A Li interstitial neighboring a Ga antisite on the As site in cubic GaAs was studied in HSE06 (remark: shallow levels aren't counted), where its most positive stable charge state equals 1 e and its min. stable charge state equals -1 e. Within HSE06, a Sr-on-Zr substitution neighboring a Nb-on-Zr substitution in monoclinic ZrO₂ (remark: the host may rearrange around Nb_Zr–Sr_Zr(+2); a lower state of Nb_Zr–Sr_Zr(+2) may be missing; shallow levels aren't counted) is found to have a most positive stable charge state of 2 e. Within HSE06, a Si-on-Hf substitution neighboring a Lu-on-Hf substitution in monoclinic HfO₂ (remark: the host may rearrange around Lu_Hf–Si_Hf(+1); shallow levels aren't counted) is found to have a most positive stable charge state of 1 e. An Y-on-Hf substitution neighboring a N-on-O substitution in hafnon (HfSiO₄) was studied in HSE06 (remark: N_O–Y_Hf(+4) may not be converged; the host may rearrange around N_O–Y_Hf(+4); shallow levels aren't counted), where its most positive stable charge state equals 4 e. Within HSE06, a N monovacancy neighboring an In-on-Ga substitution in hexagonal GaN (remark: shallow levels aren't counted) is found to have a most positive stable charge state of 3 e and a min. stable charge state of 0 e. A H interstitial neighboring a Ge-on-Al substitution in alpha-Al₂O₃ was studied in HSE06 (remark: shallow levels aren't counted), where its most positive stable charge state equals 2 e and its min. stable charge state equals -2 e. Within HSE06, a N-on-O substitution neighboring a F-on-O substitution in β-Ga₂O₃ (remark: F_O–N_O(+4) may not be converged; shallow levels aren't counted) is found to have a most positive stable charge state of 4 e. Within HSE06, Zn on a lattice site neighboring As on a lattice site in Si-I (remark: shallow levels aren't counted) is found to have a most positive stable charge state of 1 e and a min. stable charge state of -1 e. Within HSE06, an O-on-C substitution neighboring an O-on-C substitution in 4H-SiC (remark: O_C–O_C(+4) may not be converged; shallow levels aren't counted) is found to have a most positive stable charge state of 4 e. A F interstitial neighboring In on a lattice site in diamond-cubic Ge was studied in HSE06 (remark: shallow levels aren't counted), where its most positive stable charge state equals 0 e and its min. stable charge state equals -2 e. Within HSE06, a N monovacancy neighboring a Be-on-B substitution in h-BN (remark: shallow levels aren't counted) is found to have a most positive stable charge state of 2 e and a min. stable charge state of -2 e. Within HSE06, a Ge-on-In substitution neighboring a C-on-O substitution in c-In₂O₃ (remark: the host may rearrange around C_O–Ge_In(+7); C_O–Ge_In(+7) may not be converged; shallow levels aren't counted) is found to have a most positive stable charge state of 7 e.